Computed values

Task: estimate the PET-OMat-S (machine-learned potential) result for Mg5HgS6 (P3m1).
Answer: bulk modulus 54 GPa

Task: estimate the PBEsol result for InAl₂As₂Sb (Imm2).
Answer: bulk modulus 60 GPa